Simulation summary

[SCAN] Ga6P3Sb2As [Pm] (remark: doubtful: it includes the strain energy of another functional's geometry): ΔE_mix vs. Pm Ga₂PAs and Pm Ga₂PSb = 15.45 meV/atom